formula, symmetry, theory, result
TaRuCu₄, F4̄3m, r²SCAN, mean atomic volume 12.5 A^3/atom
Rb₅ClI₄, Immm, PBEsol, transverse sound velocity v_t of the polycrystalline aggregate 1.280 km/s; Debye temperature Θ_D from the average sound velocity 118.9 K